- non-crystalline InGaZnO4, O atom (bonded to 1 In and 2 Ga; 3.00 Å from the defect) at interstitial H (charge -1; as a hydroxyl; nearest metals Ga at 2.5 Å, Zn at 2.7 Å, In at 3.0 Å, In at 3.2 Å and Zn at 3.6 Å): r2SCAN (remark: not checked against measurements; a learned potential made the glass; metals trap two of the electrons, and in HSE06 such forms are almost never as stable as charge +1; includes a lasting rearrangement of the glass; without the cell's charged background, about 0.2 eV higher per unit of positive charge; with the core hole its sign may differ) initial-state O 1s core-level binding energy shift relative to the O average in the defect-free film 0.51 eV, O 1s BE shift (initial state only, same atom, defective minus pristine) 0.03 eV
- Hacac/Cu(111) adsorption system, Hacac: acetylacetone (enol): rev-vdW-DF2 maximum C-C bond length within the adsorbate 1.50 Å, maximum C-O bond length within the adsorbate 1.32 Å
- niobium film strained to the in-plane lattice constant of monolayer WS2: rev-vdW-DF2 (remark: the same calculation in r2SCAN+rVV10 missed its lab check on wetting; the program warned about an electronic state) average energy per atom to desorb the whole first monolayer as free atoms 5.44 eV
- ordered Si0.5Ge0.5 [F-43m], recoil event initiated on the germanium sublattice, [1 0.08 0.09] recoil in a 144-atom cell at 0 K, 4-fold Si coordination, launched 55° from the vector to a bonded neighbour, initial line of flight passing 1.4 Å from the Si atom 4.4 Å ahead: r2SCAN molecular dynamics (remark: not checked against measurements; from the kinematics of one head-on collision with a free atom) lowest H ion impact energy that can deliver the threshold recoil for any residual damage 365 eV, lowest He ion impact energy that can deliver the threshold recoil for any residual damage 99.5 eV, lowest B ion impact energy that can deliver the threshold recoil for any residual damage 43.7 eV, lowest F ion impact energy that can deliver the threshold recoil for any residual damage 30.0 eV, lowest Ar ion impact energy that can deliver the threshold recoil for any residual damage 21.5 eV, lowest As ion impact energy that can deliver the threshold recoil for any residual damage 19.7 eV
- gas-phase bond fission of FCO yielding CF + O: r2SCAN-D4//ωB97X-D3(BJ) (remark: not checked against measurements) BDE(0 K) 7.12 eV
- surface reaction cyclo[CH(SiCl3)CHCHCHCH](ads) → cyclo[CH(SiCl2)CHCHCHCH](ads) + Cl(ads) on CoSi(100) with mixed Co/Si termination: rev-vdW-DF2 (remark: DFT didn't follow the whole path) d(Si–Cl) at the transition state for the bond being cleaved 2.23 Å, ν_imag of the transition state (magnitude, slab frozen) 92 cm-1, net charge on the adsorbate at the saddle point (Bader partitioning) -0.56 e, change in forward activation energy on including zero-point energy -0.03 eV
- amorphous Al2O3 surface at a coverage of 7.2 F atoms per nm², O atom (bonded to H and C; donating an H bond to F) of intact adsorbed HCOOH, adsorbed at a surface density of 0.90 × 10¹⁴ per cm²: HSE06 ΔSCF on r2SCAN+rVV10 geometries (remark: not checked against measurements; one small patch, and a learned potential made the glass; the surface is metastable, as it has a lower form; less sure, as electrons probably drifted into a level that the hole pulls down) ΔBE(O 1s) vs. O bonded to H and C in HCOOH(g) 0.70 eV
- anatase TiO2 [I41/amd], substitutional Cu impurity at the Ti site, charge 0, spin 3/2, about C2v symmetry, nucleus: Ti with 6 O at 1.81 to 2.10 Å, 3.15 Å from the atom with the most spin, mean of 2 alike: DD-PBE0 on HSE06 geometries (remark: not checked against measurements; a lower, rearranged state exists) C_Q(⁴⁷Ti) 18.0 MHz